First-principles data

compound & symmetry & case & theory & remark & result \\
\hline
Al$_{2}$SbAs & P-4m2 & H$_{\mathrm{i}}$ center, ordered phase of the alloy & r2SCAN+rVV10 & - & d$_{NN}$(H–As) at q = +1 1.52 Å; d$_{NN}$(H–Al) at q = -1 1.77 Å \\
the aqueous cleavage of the Si-N bond of SiF3-N(SiH3)2 (a cluster model of silicon nitride) by OH⁻ & - & no further explicit waters, etchant at 1 mol/L, associative path & r2SCAN-D4/SMD//B3LYP-D4 & this method missed its lab check; no saddle was found, so a constrained structure stands in for it; with so few waters the separated reactants lie too high, so the etchant seems too reactive & Gibbs free energy of the first transition state (Si-O bond formation) relative to the separated reactants at 25 °C 20.8 kJ mol⁻¹ \\